First-principles data

Within r2SCAN+D3(BJ)-ATM, V5Ge in Cmmm (at 15 GPa) is found to have a density of states within about 0.2 eV of the Fermi energy of 0.771 states/eV per atom.